| Formula | Symmetry | System | Method | Result |
|---|---|---|---|---|
| Ba3Au2Ge4 | C2/m | neutral He interstitial, 27-atom cell | r2SCAN meta-GGA | largest displacement of a host atom 0.258 Å |
| tetragonal Ni2 Si2 Zr1 | I4/mmm, #139 | Cd<sub>Zr</sub> defect, substituted fraction x = 1/5 | DFT (PBEsol) | density of states within about 0.4 eV of the Fermi energy 0.548 states/eV per atom |
| orthorhombic BiVO<sub>4</sub> | - | (010) surface plane, film thickness 17.8 Å | rMS-RPBEl | ionization potential (IP) 7.36 eV |
| tetragonal BaMoO<sub>4</sub> | - | (001) surface plane, film thickness 6.3 Å | HSE06 hybrid DFT | ionization potential (IP) 7.85 eV |